Computed values

Crystal & Space group & Functional & Average volume per atom [A^3/atom] \\
\hline
intermetallic La$_2$PtZn & Amm2, No. 38 & r²SCAN & 26 \\